At the HSE06 level, orthorhombic La2LuNbO7 (Ama2, orthorhombic) (remark: doubtful: the cell and its end members may not have kept one structure) shows a mixing enthalpy with respect to Cmcm La3NbO7 and Cmcm Lu3NbO7 of -17.59 meV per atom.